formula  symmetry  case  method  remark  result
HfOF$_2$ (amorphous)  -  reaction Hf(acac)3* + F* → Hf vacancy + HfF(acac)3(g) at a top Hf atom (originally bonded to 6 F), surface area of 1.39 nm² per cell  RPBE//r2SCAN+rVV10  not checked against measurements; a state may be metastable; crowded by its periodic images; one site of one small amorphous model  energy required for desorption of the etch product -0.96 eV
inverse spinel Zn$_2$SnO$_4$  P4$_1$22  cobalt atom occupying a tin lattice site  r²SCAN  this charge state isn't settled  shortest Co–O bond length, q = +3 1.86 angstrom; Co off-site displacement, q = +3 0.22 angstrom
a-In-Ga-O (cation ratio In:Ga = 1:2)  -  O atom (bonded to 2 In and 1 Ga; 3.53 Å from the defect) at an O vacancy (charge +2; the missing O was bonded to 2 In and 1 Ga; nearest metals In at 1.6 Å, Ga at 2.6 Å, In at 2.6 Å, Ga at 3.1 Å and Ga at 3.6 Å)  LAK on r2SCAN geometries  such values missed their lab check; a learned potential made the glass; includes a lasting rearrangement of the glass  NQCC C_Q for ¹⁷O 4.86 MHz
diamond cubic Si  -  interstitial oxygen neighboring interstitial fluorine, total spin moment of 0 μB in the +1 charge state and 1 μB in the 0 charge state  HISS  one charge is never the lowest (negative U); such values missed their lab check  vertical optical transition energy for electron ionization at q = 0 0.71 eV; vertical emission energy for radiative hole capture at charge state 0 0.71 eV